Calculated properties

Crystal & Space group & Theory & Calculated energy gap [eV] \\
\hline
TiSn(BO3)2 & R-3 & HSE06 & 3.35 \\